crystal & space group & system & functional & remark & result \\
\hline
unmodified copper (110) & - & ordered monolayer of the carboxylic acid C7H6O2 (R-COOH → RCOO* + ½ H2, R = phenyl), packing density 3.72 molecules/nm², 1 per supercell & rev-vdW-DF2 & this kind of calculation missed its lab check & monolayer thickness (top atom of the uncoated surface to top atom of the molecules, excluding H) 6.4 Å \\
gas-phase silylation reaction Co(CH2CHCH2)(CO)3 + Si2Cl6 → Co(SiCl3)(CO)3 + SiCl3CH2CHCH2 & - & - & r2SCAN-D4//ωB97X-D3(BJ) & not checked against measurements; part of the path wasn't followed, so the barrier may be higher & enthalpy barrier at 298 K with respect to the free reactants on the singlet potential energy surface 202.6 kJ/mol \\
hydroxylated m-ZrO2(-111) at a bridging OH coverage of 4.5 nm⁻² & - & surface Zr atom (bonded to 6 O, and to O of the adsorbate; 1.2 Å below the adsorbate-free surface's top heavy atom) beside intact adsorbed SiMe3(OMe), 0.75 nm⁻² coverage & HSE06 ΔSCF on r2SCAN+rVV10 geometries & its lab check passed, but had no case like this; its calibration, in a metal, may not carry over; a bond of the surface opens; less sure for a transition metal in a compound & Zr 3d5/2 BE (vs. E_vac of the adsorbate-free surface, one-point calibration to experiment) 186.51 eV \\
monoclinic ordered In0.125Al0.875N & #8 & Pt replacing Al (Pt_Al), ordered alloy, lattice site 2a, coordination shell N ×4 at avg. 1.91 Å, Δμ(Pt) = -1.88 eV, Δμ(Al) = -3.06 eV w.r.t. the pure elements & r2SCAN with HSE06 band edges & an unsure finite-size correction; not checked against measurements & defect formation energy ΔHD,q (q = -3, EF = EV) 16.30 eV \\